compound; space group; system; functional; density of states within about 0.2 eV of the Fermi level [states/eV per atom]
(11-20)-oriented La2Al2I surface; P6_3/mmc; 8.7 Å thin film; revPBE; 0.722